DFT results

With LAK, we obtain for Mn2FeHf3Sb6 (space group P-31m) (remark: doubtful: it includes the strain energy of another functional's geometry) a mixing enthalpy with respect to P3̄m1 MnHfSb₂ and P3̄m1 FeHfSb₂ of -40.56 meV per atom.